DFT results

| compound | space group | system | method | result |
|---|---|---|---|---|
| C1 Te1 Ti3 | #140 | - | r2SCAN+rVV10 | magnetization M 0.00 μB/atom |
| CaSiAs2S6 | P-1 | - | r2SCAN meta-GGA | average volume per atom 26.1 Å³/atom |
| Cs2Sn2Se3 | P213 | - | HSE06 hybrid DFT | computed energy gap 2.28 eV |
| Ac1 Fe2 Ge2 | #139 | j: 0.95, double counting: fixed, bands: r2scan, kelvin: 600 | r2SCAN+DMFT at 600 K with J = 0.95 eV and a fixed double counting, paramagnetic | DMFT bandgap E_g in the PM phase 0.0 eV; maximum persistent local moment μ_loc (one Cartesian component, paramagnetic DMFT) 1.40 μB; maximum DMFT instantaneous local moment √⟨m_z²⟩ 2.23 μB |